Computed values

Q: What does r²SCAN give for intermetallic ZnLaPt in #129?
A: The volume is 21.9 Å³/atom.